Computed values

Crystal & Symmetry & Method & Strongest IR peak position [cm^-1] & Intensity of the strongest IR band [km/mol] & Total intensity of the IR-active modes [km/mol] & Highest polar longitudinal optical phonon frequency [cm^-1] \\
\hline
brannerite-type copper metavanadate & C2/m & r²SCAN and HSE06 & 523 & 4381 & 11541 & 988 \\
BBr$_{2}$O$_{3}$RbZn$_{2}$ & R32 & r²SCAN & 1257 & 2830 & 4143 & 1310 \\
CoF6KRb2 & No. 12 & r²SCAN+U and HSE06 & 474 & 436 & 1961 & 554 \\
Mg$_{2}$SSe & P3m1 & r²SCAN & 315 & 622 & 1357 & 396 \\
Al3BC & P63/mmc & r²SCAN & 608 & 3730 & 9451 & 831 \\
Cd$_{2}$STe & R3m & r²SCAN+rVV10 and r²SCAN & 208 & 418 & 909 & 288 \\
O$_{9}$Si$_{3}$SrZr & P$\bar{6}$c2 & r²SCAN & 925 & 3411 & 12122 & 1123 \\
Rb2LiFeF6 & Fm-3m & r²SCAN+U and HSE06 & 206 & 1218 & 2659 & 512 \\
CaFeO$_{6}$Te & P312 & r²SCAN+U and PBEsol+U & 479 & 3206 & 6676 & 698 \\
MoS$_{4}$W & Amm2 & r²SCAN+rVV10 and r²SCAN & 381 & 20.7 & 57.5 & 459 \\
AgO$_{2}$Sc & P6$_{3}$/mmc & r²SCAN & 344 & 2224 & 3250 & 689 \\
HgHo$_{2}$O$_{4}$ & C2/m & r²SCAN & 294 & 1017 & 4663 & 723 \\